Calculated properties

Task: estimate the PBEsol result for Si: the Si(001) surface with 1 Cl, 1 Ge and 3 Si added, structure 9f9862.
Answer: energy relative to the starting structure -2.02 eV